Calculated properties

Q: What does HISS give for Ga7BN8 [Cm]?
A: The calculated E_g (HISS) is 4.22 eV.

Task: estimate the DFT-r2SCAN result for Zr6Pb4C3 [R-3m].
Answer: mass density 9.15 g cm⁻³, energy above the convex hull of competing phases 37 meV atom⁻¹, atomisation energy per atom 5.95 eV atom⁻¹ and DOS(E_F) 0.37 per eV per atom

Task: estimate the r²SCAN+rVV10 result for Pt5CuAs (001) [No. 123].
Answer: work function 5.29 eV

Task: estimate the DFT-r2SCAN result for ErSc4SbAs4 [I4/m].
Answer: mass density 5.74 g cm⁻³, energy above the convex hull of competing phases 52 meV atom⁻¹ and DOS(E_F) 0.11 per eV per atom

Q: What does DFT-HSE06 give for CaBePF [No. 129]?
A: The calculated E_g (direct) is 2.03 eV, the mass density is 2.81 g cm⁻³ and the energy above the convex hull of competing phases is 2 meV atom⁻¹.

Task: estimate the r²SCAN+U result for the neutral Ni vacancy (VNi) in LiBiNi30O32 [No. 123] (under nickel-rich conditions).
Answer: defect formation energy 1.41 eV

Task: estimate the DFT-r2SCAN result for SrRu2O6 [P-31m].
Answer: maximum local moment m_max 1.41 μ_B, spontaneous magnetization 0.00 T and energy by which FM order is favored over the best competing order -207 meV per magnetic atom
Experiment gives it an ordered moment of 1.3 μB (for Ru).

Task: estimate the DFT-r2SCAN result for LuHfN2 [R-3m].
Answer: mass density 12.90 g cm⁻³, energy above the convex hull of competing phases -9 meV atom⁻¹, atomisation energy per atom 7.09 eV atom⁻¹ and DOS(E_F) 0.21 per eV per atom

Q: What does r²SCAN+rVV10 give for Cd2Al4Cr3Te12 [No. 164]?
A: The mass density is 5.68 g cm⁻³, the energy above the convex hull of competing phases is 59 meV atom⁻¹, the atomisation energy per atom is 3.27 eV atom⁻¹ and the DOS(E_F) is 0.18 per eV per atom.

Q: What does DFT-r2SCAN give for Sr4Ru2O9 [No. 150]?
A: The mass density is 5.30 g cm⁻³, the energy above the convex hull of competing phases is -50 meV atom⁻¹ and the atomisation energy per atom is 5.34 eV atom⁻¹.

Task: estimate the r²SCAN+rVV10 result for TlCo3S5 [No. 12].
Answer: modulus of rigidity (G) 41 GPa and Young's modulus 105 GPa

Task: estimate the DFT-r2SCAN result for NiPt6Zn2 [No. 12].
Answer: ΔE_f -0.32 eV atom⁻¹

Q: What does DFT-r2SCAN give for Ca4Sb6O19 [No. 197]?
A: The incompressibility is 111 GPa.

Q: What does DFT-r2SCAN give for Ca15Eu(O2)16 [No. 38] (remark: the magnetic order is undecided)?
A: The maximum local moment m_max is 6.66 μ_B, the spontaneous magnetization is 0.14 T and the energy by which FM order is favored over the best competing order is 0.0 meV per magnetic atom.

Q: What does r²SCAN+U give for LaMoO3 [Pnma]?
A: The mass density is 6.98 g cm⁻³ and the energy above the convex hull of competing phases is -72 meV atom⁻¹.

Q: What does DFT-r2SCAN give for Ba3Pt7Au8 [No. 65]?
A: The DOS(E_F) is 0.33 per eV per atom.

Task: estimate the r²SCAN+rVV10 result for the (11-23) surface of carbonyl sulfide (COS) [No. 160].
Answer: specific surface energy 0.15 J/m2

Q: What does DFT-r2SCAN give for Ti6C5H [C2/m]?
A: The mass density is 4.74 g cm⁻³, the atomisation energy per atom is 6.69 eV atom⁻¹ and the DOS(E_F) is 0.317 per eV per atom.

Q: What does DFT-r2SCAN give for Ba2PtAuC8 [No. 187]?
A: The ΔE_f is -0.31 eV atom⁻¹.

Q: What does DFT-r2SCAN give for Pd4Ga3Sb [P21]?
A: The net spin moment is 0.00 Bohr magnetons per atom.

Task: estimate the r²SCAN+rVV10 result for Cs3Li2Te2 [No. 139].
Answer: mean specific surface energy of the Wulff polyhedron 0.17 J/m2, percentage area of the main crystallographic form in the equilibrium habit 51 %, equilibrium crystal shape (ECS) flatness 2.33, equilibrium crystal shape (ECS) elongation 1, equilibrium crystal shape (ECS) sphericity Ψ 0.82 and energy of formation for a particle 5 nanometres in size -0.980 eV atom⁻¹

Q: What does DFT-r2SCAN give for Mg2Cd15Al2Si6O32 [P-1]?
A: The calculated E_g (direct) is 2.08 eV.

Q: What does DFT-r2SCAN give for Ca2CoAlCr2O8 [No. 14]?
A: The maximum local moment m_max is 2.37 μ_B, the spontaneous magnetization is 0.00 T and the energy by which FM order is favored over the best competing order is -11 meV per magnetic atom.

Task: estimate the r²SCAN+rVV10 result for AlTeBr7 [No. 7].
Answer: mass density 3.68 g cm⁻³, energy above the convex hull of competing phases -2 meV atom⁻¹ and atomisation energy per atom 2.61 eV atom⁻¹

Q: What does DFT-r2SCAN give for Zr4O3 [No. 166]?
A: The modulus of rigidity (G) is 74 GPa and the Young's modulus is 191 GPa.

Q: What does DFT-r2SCAN give for Ti9Ni7Ge8 [Pm] (remark: the magnetic order is undecided)?
A: The net spin moment is 0.00 Bohr magnetons per atom.

Task: estimate the DFT-r2SCAN result for Ta2Nb3C4 (31-2) [No. 12].
Answer: specific surface energy 1.92 J/m2

Task: estimate the DFT-r2SCAN result for Co7OsPt24 [No. 221].
Answer: ΔE_f -0.11 eV atom⁻¹

Q: What does DFT-r2SCAN give for YScS3 (100) [No. 70]?
A: The specific surface energy is 0.49 J/m2.

Q: What does r²SCAN, against HSE06's band edges give for interstitial Au in CaGe4O9 [C2]?
A: The depth of the defect's deepest level from the nearer band edge is 1.70 eV.

Task: estimate the r²SCAN+rVV10 result for LuAcSe3 [No. 62].
Answer: E_b (hydrogenic donor) 50.2 meV, donor Bohr radius 8.2 Å and static dielectric constant for point-charge screening 17.7

Q: What does DFT-r2SCAN give for LiY4AlSi2 [No. 140]?
A: The net spin moment is 0.00 Bohr magnetons per atom.